| formula | space group | system | method | result |
|---|---|---|---|---|
| Al₃Gd₂ | Fdd2 | (100) slab | r²SCAN | vacuum work function 3.40 eV |
| YSb₃O₉ | P2₁/m | - | r²SCAN | volumetric mass density 6.25 g/cm³; ΔE vs. competing phases -17 meV atom⁻¹; atomisation energy per atom 4.86 eV/atom |
| Ti6AlSb | Pm-3 | (321) surface | r²SCAN | surface energy per unit area 1.79 J m⁻² |
| Sn₂Cu₄Sr | I4/mcm | (110) slab | PBEsol | surface energy per unit area 1.01 J m⁻² |